Simulation summary

formula, symmetry, system, theory, remark, result
gaseous SbCl3(NMe3)⁻, -, "doublet, anion of: trichloro(trimethylamine)antimony", ωB97X-D3(BJ), -, largest Cl-Sb-N angle 176 degrees
Al3Ru2, I4/mmm, C at a vacancy of Al near Al on Ru's site, r2SCAN + defect scattering theory, not checked against measurements, residual resistivity in the dilute limit (averaged over directions) 47.6 μΩ cm per at.%; residual resistivity in the dilute limit (along a) 32.7 μΩ cm per at.%; residual resistivity in the dilute limit (along c) 77.6 μΩ cm per at.%
WC, P-6m2, "Ca on W's site, rich limits set by the pure elements or spontaneous vacancies, ignoring other compounds", DFT (r2SCAN), not checked against measurements; may not be converged with the cell's size, "solution energy (W-rich, Ca from bulk Ca) 5.85 eV; solution energy (C-rich, Ca from bulk Ca) 5.39 eV"
"cleavage of hydrogen from surface-bound CH2NH2, with CH2NH and H both staying adsorbed, on Ni2Al3(10-11) terminated by aluminum", -, -, harmonic transition-state theory on r2SCAN+rVV10//rev-vdW-DF2, the same calculation in rev-vdW-DF2 missed its lab check on barriers, "log10 of the forward rate constant in s⁻¹ (200 °C) 2.6; log10 of the forward rate constant in s⁻¹ (300 °C) 4.5; log10 of the forward rate constant in s⁻¹ (400 °C) 5.8; log10 of the backward rate constant in s⁻¹ (300 °C, per site at unit coverages) 0.4"
fluorinated (-111) surface of monoclinic HfO2 with 18.3 F atoms per nm², -, "top Hf atom (originally bonded to 6 F; already out on the surface, 6.3 Å from its lattice site) carrying 3 OH (the surface has 3 F fewer), on a reconstructed surface, cell area 1.31 nm²", r2SCAN+rVV10, "includes a rearrangement of the surface; the surface has many rebuilt forms, and lower ones may exist; the surface is metastable, as it has a lower form", Bader charge of the Hf atom 2.82 e; total Bader charge of the ligands -2.02 e; outward displacement of the Hf atom -1.24 Å; length of the Hf atom's shortest bond to the surface 2.10 Å; number of the Hf atom's remaining bonds to the surface 1
"thermal ALD of CuAl2 on Al/Cu-terminated θ-CuAl2(101) from [Cu(Me-amd)]2, then AlCl3, then H2", -, "doses: 10 Pa for 2 s then 100 Pa for 10 s then 100 Pa for 10 s, with 5 s purges, Me-amd: N,N'-dimethylacetamidinate", a mean-field microkinetic model on RPBE//rev-vdW-DF2 (worse than guessing on published processes), "this model missed its lab check; growth from the precursor alone may be false; the precursor already loosens a ligand as it lands; the model has no sink for the precursor's carbon, so any that stays limits growth; saturation is unsure, as dense layers rebuild the surface; unlimited, CVD-like growth from an endless supply of gas, off the film's composition; not yet steady", net Al growth per cycle (400 °C) 0.00 atoms/nm²; net Cu growth per cycle (400 °C) 2.5 atoms/nm²
amorphous indium gallium oxide with an atomic In:Ga ratio of 1:2, -, "Ga atom (with a share of the trapped electrons; neighbours O at 1.91, 1.98, 2.08 and 2.10 Å; nearest metal In at 2.75 Å; 1.63 Å from the defect) at an O vacancy holding one H (charge -1; as H on metal; the missing O was bonded to 1 In and 2 Ga; nearest metals Ga at 1.6 Å, In at 1.7 Å, Ga at 2.1 Å, Ga at 3.2 Å and Ga at 3.8 Å)", r2SCAN ΔSCF, "not checked against measurements; a learned potential made the glass; metals trap two of the electrons, and in HSE06 such forms are almost never as stable as charge +1; without the cell's charged background, about 0.2 eV higher per unit of positive charge", core-level Ga 2p binding-energy shift (relative to its element's mean in the defect-free film) -0.29 eV
gas-phase dissociative ionization e⁻ + AsMe2(NHtBu) → AsMe2 + NHtBu⁺ (rearranged) + 2 e⁻, -, -, PBE0-D3(BJ)//ωB97X-D3(BJ), not checked against measurements, thermochemical threshold energy at 0 K 7.55 eV
a-SiO2 surface at a coverage of 4.1 OH/nm², -, "band of the bend of OH bonded to Si (the highest in wavenumber of 3 such; one mode per cell), cell area 1.5 nm²", HSE06-D3(BJ), "not checked against measurements; one small patch, and a learned potential made the glass", "infrared intensity (per cell, field normal to the surface) 30 km/mol"
second transition state in the aqueous cleavage of the Ge-O bond of Ge(SiH3)3-OH (a cluster model of SiGe) by OH⁻, -, "3 further explicit waters, etchant at 1 mol/L, associative path; at this point: Ge-O breaks and H transfer", ωB97M-V/SMD//B3LYP-D4, -, Ge-O Wiberg bond order (bond to the leaving group) 0.10; intrinsic atomic orbital charge on the central Ge 0.33 e; intrinsic atomic orbital charge on the leaving O -0.83 e
"amorphous mixed oxide of indium, gallium and zinc in the atomic proportions 4:1:1", -, "In atom (bonded to 6 O; 2.42 Å from the defect) at an O vacancy with one H 4.2 Å away (charge -1; as H on metal; the missing O was bonded to 1 In and 2 Ga; the metals nearest to the vacant site are Zn at 1.7 Å, In at 1.8 Å, In at 2.3 Å, In at 2.4 Å and Ga at 3.5 Å)", DFT (r2SCAN), "not checked against measurements; a learned potential made the glass; metals trap two of the electrons, and in HSE06 such forms are almost never as stable as charge +1; without the cell's charged background, about 0.2 eV higher per unit of positive charge; with the core hole its sign may differ", initial-state In 1s binding-energy shift (relative to its element's mean in the defect-free film) 0.63 eV; initial-state In 1s binding-energy shift (relative to the same atom without the defect) 0.04 eV
wurtzite gallium(III) nitride, -, "vacancy–indium defect pair (VGa–InGa), overall spin moment 2 μB when the defect charge is +1, 3 μB when it is 0", hybrid DFT (HSE06), the same atoms are lower as another defect; may be a broken-symmetry spin state; the spin is unsure, mass-weighted displacement ΔQ between the charge states (+1/0) 1.92 amu^½ Å; largest displacement of an atom between the charge states (+1/0) 0.21 Å